MnO$_3$V (I4$_1$/amd) was studied in r²SCAN+U, where its theoretical minimum vertical gap between the valence and conduction bands equals 2.30 eV.